First-principles data

When TaZr3Si2Ge2 (space group Pm) is calculated with optB88-vdW, the density of states within about 0.2 eV of the Fermi energy is 0.439 states/eV per atom.